DFT results

r2SCAN run on monoclinic SnSc4O [C2/c] finished: ω_p = 1.07 eV, v_F,rms = 1.62 ×10⁵ m/s, product of resistivity and mean free path = 76.5 ×10⁻¹⁶ Ω m², lowest free-carrier plasma energy = 0.83 eV, max. plasma freq. = 1.37 eV, electrical resistivity times electron mean free path (ρ·λ) for transport along the best axis = 50.2 ×10⁻¹⁶ Ω m²